Calculated properties

| Formula | Symmetry | Method | Result |
|---|---|---|---|
| TlAgPuS$_3$ | Cmcm | r2SCAN shifted to the HSE06 gap | refractive index at 589 nm (along a) 2.44; refractive index at 589 nm (along b) 2.80; refractive index at 589 nm (along c) 2.31 |
| C$_{17}$H$_{17}$N$_3$O | P2$_1$ | r2SCAN+rVV10 shifted to the HSE06 gap | refractive index at 589 nm (at 41° from c) 1.73; refractive index at 589 nm (along b) 1.75; refractive index at 589 nm (at 34° from a) 2.00 |
| BaErAgS$_3$ | C2/m | r2SCAN shifted to the HSE06 gap | refractive index at 589 nm (nearly perpendicular to the bc plane) 2.53; refractive index at 589 nm (at 3° from c) 2.58; refractive index at 589 nm (along b) 2.62 |
| BaAg$_2$HfS$_4$ | I222 | r2SCAN+rVV10 shifted to the HSE06 gap | refractive index at 589 nm (along a) 2.65; refractive index at 589 nm (along b) 2.75; refractive index at 589 nm (along c) 2.72 |
| KYb(C2O4)2·4H2O | C2/c | r2SCAN+rVV10 shifted to the HSE06 gap | refractive index at 589 nm (at 4° from a) 1.50; refractive index at 589 nm (along b) 1.51; refractive index at 589 nm (nearly perpendicular to the ab plane) 1.55 |
| Fe2VO4 | C2/m | r2SCAN+U shifted to the HSE06 gap | refractive index at 589 nm (at 3° from a) 2.49; refractive index at 589 nm (nearly perpendicular to the ab plane) 2.60; refractive index at 589 nm (along b) 2.66 |
| ZnH2P2O7 | C2/c | r2SCAN shifted to the HSE06 gap | refractive index at 589 nm (at 47° from c) 1.60; refractive index at 589 nm (at 36° from a) 1.61; refractive index at 589 nm (along b) 1.67 |
| Na$_2$TiSb$_2$Se$_6$ | C2/m | r2SCAN+rVV10 shifted to the HSE06 gap | refractive index at 589 nm (along b) 1.73; refractive index at 589 nm (along a) 1.87; refractive index at 589 nm (perpendicular to the ab plane) 3.12 |
| CsHF3 | P21/c | r2SCAN shifted to the HSE06 gap | refractive index at 589 nm (at 55° from c) 1.37; refractive index at 589 nm (at 34° from a) 1.55; refractive index at 589 nm (along b) 1.71 |
| Mn$_9$Fe$_4$O$_{24}$ | Cm | r2SCAN+U shifted to the HSE06 gap | refractive index at 589 nm (at 24° from a) 2.57; refractive index at 589 nm (along b) 2.59; refractive index at 589 nm (at 11° from c) 2.62 |
| Cu3SbSe3 | Pnma | r2SCAN shifted to the HSE06 gap | refractive index at 589 nm (along a) 3.97; refractive index at 589 nm (along b) 4.29; refractive index at 589 nm (along c) 4.60 |
| BaMg$_2$Zr$_2$O$_7$ | I4/mmm | r2SCAN shifted to the HSE06 gap | refractive index at 589 nm (across c) 1.99; refractive index at 589 nm (along c) 1.96 |
| AcInTeO6 | P-31c | r2SCAN shifted to the HSE06 gap | refractive index at 589 nm (across c) 1.88; refractive index at 589 nm (along c) 1.86 |
| NaLiRuO$_3$ | C2/m | r2SCAN shifted to the HSE06 gap | refractive index at 589 nm (nearly perpendicular to the ab plane) 2.17; refractive index at 589 nm (along b) 2.86; refractive index at 589 nm (at 9° from a) 4.02 |
| C$_{26}$H$_{24}$CuN$_6$O$_6$ | P$\bar{1}$ | r2SCAN+rVV10 shifted to the HSE06 gap | refractive index at 589 nm (at 31° from b) 1.54; refractive index at 589 nm (at 47° from a) 1.82; refractive index at 589 nm (at 28° from c) 1.93 |
| Bi$_2$Cu$_5$B$_4$O$_{14}$ | P$\bar{1}$ | r2SCAN shifted to the HSE06 gap | refractive index at 589 nm (at 37° from a) 1.89; refractive index at 589 nm (at 48° from b) 2.01; refractive index at 589 nm (at 45° from c) 2.08 |
| Li$_2$USnSe$_4$ | P2/m | r2SCAN shifted to the HSE06 gap | refractive index at 589 nm (perpendicular to the bc plane) 2.75; refractive index at 589 nm (along c) 3.06; refractive index at 589 nm (along b) 3.67 |
| YTcO4Br | C2/m | r2SCAN shifted to the HSE06 gap | refractive index at 589 nm (along b) 2.04; refractive index at 589 nm (at 27° from c) 2.25; refractive index at 589 nm (at 41° from a) 2.29 |
| C$_{10}$H$_9$ClN$_2$O$_6$ | P$\bar{1}$ | r2SCAN+rVV10 shifted to the HSE06 gap | refractive index at 589 nm (at 38° from a) 1.63; refractive index at 589 nm (at 56° from b) 1.83; refractive index at 589 nm (at 39° from b) 1.91 |
| SrAgNiF6 | P21/c | r2SCAN+U shifted to the HSE06 gap | refractive index at 589 nm (at 38° from c) 2.00; refractive index at 589 nm (along b) 2.12; refractive index at 589 nm (at 42° from a) 2.81 |
| CsAlH$_2$ | Cmcm | r2SCAN shifted to the HSE06 gap | refractive index at 589 nm (along a) 2.05; refractive index at 589 nm (along b) 2.07; refractive index at 589 nm (along c) 2.74 |
| SrMgZn$_2$O$_4$ | I$\bar{4}$2m | r2SCAN shifted to the HSE06 gap | refractive index at 589 nm (across c) 1.98; refractive index at 589 nm (along c) 1.90 |
| Ca$_2$AgBiS$_4$ | Fmm2 | r2SCAN shifted to the HSE06 gap | refractive index at 589 nm (along a) 3.51; refractive index at 589 nm (along b) 3.18; refractive index at 589 nm (along c) 3.51 |
| LiCaPaF8 | I-4 | r2SCAN shifted to the HSE06 gap+SOC | refractive index at 589 nm (across c) 1.53; refractive index at 589 nm (along c) 1.57 |